DFT results

niobium dioxide bromide (space group P4mm, #99) was studied in HSE06, where its calculated energy band gap equals 2.76 eV. Within DD-RSH-CAM, with the vacuum from r2SCAN+rVV10, the (0 0 1) surface plane of AlTlSi<sub>2</sub>P<sub>4</sub> (space group P-42m, #111) is found to have an ionization energy (IE) calculated with the DD-RSH-CAM hybrid functional of 4.30 eV and a depth of the DD-RSH-CAM conduction band minimum below the vacuum level of 2.78 eV. Within r2SCAN+rVV10, FeSi<sub>4</sub>P<sub>4</sub> (space group P1, #1) is found to have a mean atomic volume of 15.8 Å³/atom. Within r2SCAN+rVV10, the (1 0 0) surface plane of TiCrO<sub>5</sub> (space group P4/n, #85) (non-spin-polarized) is found to have an ionization potential (IP) of 7.64 eV.